We ran BEEF-vdW on Pt substituting for Pd in PdCu3N (Pm-3m) (1 in 8) and found that its energy of substitution is 0.40 eV.

We ran DFT (PBEsol) on La$_{2}$ZnGe (No. 225) and found that its N(E) within ~0.4 eV of E$_{F}$ is 0.724 states/eV per atom.

When neutral carbon in an interstitial position in La$_{2}$Pd$_{5}$P$_{2}$ (No. 123) (36 atoms/cell) is calculated with HISS, the N(E) within ~0.4 eV of E$_{F}$ is 0.239 states/eV per atom.

We ran hybrid DFT (HSE06) on aluminum-site cadmium in TaCo$_{2}$Al (No. 225) (1 of 8 replaced) and found that its N(E) within ~0.4 eV of E$_{F}$ is 0.313 states/eV per atom, its total spin magnetic moment of the cell is 15.8 Bohr magnetons and its largest local spin magnetic moment μ$_{spin}$ is 1.396 Bohr magnetons.

We ran DFT-LDA on boron-site phosphorus in Pd$_{7}$B$_{3}$ (No. 186) (1 of 12 replaced) and found that its N(E) within ~0.4 eV of E$_{F}$ is 0.345 states/eV per atom.

We ran DFT (r2SCAN) on gallium-site aluminum (4-fold site) in BaAu$_{2}$Ga$_{2}$ (No. 129) (1 of 16 replaced) and found that its N(E) within ~0.4 eV of E$_{F}$ is 0.517 states/eV per atom.

We ran WC on Ti$_{2}$VGe$_{6}$(001) surface (No. 21) (thickness t = 6.7 Å) and found that its electron work function is 4.10 eV.

We ran BEEF-vdW on neutral iron on the nickel site (site 3 of 3) in Fe$_{3}$CoPtNi$_{3}$ (No. 69) (pure-element reservoirs, 32-atom supercell) (remark: doubtful: it includes the strain energy of another functional's geometry) and found that its formation energy is 0.35 eV.

When the (11-20) surface of LaIrAs2 (R-3m) (6.1 Å film) is calculated with hybrid DFT (HSE06), the electron work function is 3.66 eV.

When VCrGe$_{2}$O$_{8}$ (No. 44) is calculated with LAK (remark: doubtful: it includes the strain energy of another functional's geometry), the ΔH$_{mix}$ relative to CrGeO$_{4}$ (I41md) and VGeO$_{4}$ (I41md) is 1.309 meV atom⁻¹.

We ran r²SCAN+D3(BJ) on VTaO$_{4}$(001) surface (No. 14) (thickness t = 5.0 Å) (remark: doubtful: it includes the strain energy of another functional's geometry) and found that its surface energy is 1.59 J/m².

We ran r²SCAN+SOC on LaAu$_{2}$GaSn(100) surface (No. 129) (thickness t = 6.8 Å) and found that its electron work function is 3.98 eV.